First-principles data

## amorphous InGaZnO4 with a low mass density of 5.53 g cm⁻³, O atom (bonded to 1 In, 1 Ga and 1 Zn; 2.75 Å from the defect) at an O vacancy holding two H (charge 0; as two H on metals; the missing O was bonded to 1 Ga and 2 Zn; nearest metals Zn at 1.7 Å, Ga at 2.2 Å, Zn at 2.6 Å, Zn at 3.3 Å and Ga at 3.7 Å)
r2SCAN results
remark: not checked against measurements; a learned potential made the glass; includes a lasting rearrangement of the glass; with the core hole its sign may differ
initial-state chemical shift of the O 1s binding energy from its mean in the defect-free film: -0.76 eV
defect-induced initial-state shift in the O 1s binding energy of the same atom: -0.28 eV